| compound | system | theory | remark | result |
|---|---|---|---|---|
| pristine TiN(100) surface | reaction Hf(NMe2)3* → Hf(NMe2)2* + NMe2* (further dissociation; following Hf(NMe2)4 → Hf(NMe2)3* + NMe2*; the grafted Hf is bonded to one N of the surface), slab model with a 1.16 nm² lateral cell | r2SCAN+rVV10 | not checked against measurements; its electronic state is in doubt | activation barrier 1.77 eV |
| α-cristobalite SiO2(101) with single silanols (one OH per surface Si) at 4.9 per nm² | reaction O-H* + SiMe3(NMe2) → O-SiMe3* + HNMe2 (first ligand exchange), slab model with a 1.63 nm² lateral cell | rev-vdW-DF2//r2SCAN+rVV10 | r2SCAN+rVV10 missed its lab check on barriers | activation barrier (from the adsorbed state) 0.71 eV; transition-state energy (relative to the separated reactants) -0.26 eV; reverse barrier (from the adsorbed products) 1.41 eV; overall barrier (largest rise from any state to a later one, desorption included) 0.78 eV |
| OH-terminated amorphous Ta2O5 (4.7 OH/nm²) | reaction O-H* + AlMe3 → O-AlMe2* + CH4 (first ligand exchange), slab model with a 1.27 nm² lateral cell | rev-vdW-DF2//r2SCAN+rVV10 | r2SCAN+rVV10 missed its lab check on barriers; one patch of a glass that a learned potential made | activation barrier (from the adsorbed state) 0.17 eV; transition-state energy (relative to the separated reactants) -1.30 eV; reverse barrier (from the adsorbed products) 1.58 eV |
| clean Si(001)-2×1 with −1.5% in-plane biaxial strain | reaction Si2H6(g) → Si2H5* + H* (dissociative adsorption) at the two atoms of one dimer (bare Si and bare Si), slab model with a 2.29 nm² lateral cell | RPBE//r2SCAN+rVV10 | r2SCAN+rVV10 missed its lab check on barriers | activation barrier (from the adsorbed state) 0.20 eV; transition-state energy (relative to the separated reactants) 0.34 eV; reverse barrier 1.90 eV; overall barrier (largest rise from any state to a later one) 0.34 eV |
| Ru(0001)-(2×2)-O surface (0.25 ML, hcp sites) | reaction TiCl4 → TiCl3* + Cl* (dissociative adsorption), slab model with a 1.01 nm² lateral cell | RPBE//r2SCAN+rVV10 | r2SCAN+rVV10 missed its lab check on barriers; the saddle may be that of another motion | activation barrier (from the adsorbed state) 0.30 eV; transition-state energy (relative to the separated reactants) -0.09 eV; reverse barrier 0.04 eV |
| bare amorphous InGaZnO4 | etch step *In + *OH + HF(g) → *In-F + H2O(g) (HF turning OH into H2O, with its F going to In; once the site has reacted with 1 HF), 1.16 nm² cell | RPBE//r2SCAN+rVV10 | not checked against measurements; one patch of a glass that a learned potential made | activation barrier (from the adsorbed state) 0.27 eV; transition-state energy (relative to the separated reactants) 0.10 eV; reverse barrier (from the adsorbed products) 0.19 eV; overall barrier (largest rise from any state to a later one, desorption included) 0.27 eV |
| a-HfO2 with a surface OH coverage of 6.7 per nm² | reaction O-[C3H9Si]* + Hf(OtBu)4 → O-Hf(OtBu)3* + [C3H9Si]OtBu (Hf(OtBu)4 = tetrakis(tert-butoxo)hafnium) at a full inhibitor layer of (dimethylamino)trimethylsilane (bound by SiMe3(NMe2) + H* → SiC3H9* + C2H7N; 2.5 per nm²), less one molecule per cell,, 1.19 nm² of surface per supercell | r2SCAN+rVV10 | not checked against measurements; an unconfirmed saddle; crowded by its periodic images; one patch of a glass that a learned potential made | activation barrier (from the adsorbed state) 1.87 eV |
| bare β-Si3N4(0001) slab | etch step CHF3(g) → CHF (on 1 N) + 2 F (each on 1 Si), with the surface's Si-N parted (CHF3 breaking its C-F bond), simulation box with 1.50 nm² in-plane area | RPBE//r2SCAN+rVV10 | not checked against measurements; the surface is metastable, as it has a lower form | activation barrier (from the start of the path) 0.20 eV; transition-state energy (relative to the separated reactants) 0.14 eV; reverse barrier 4.75 eV |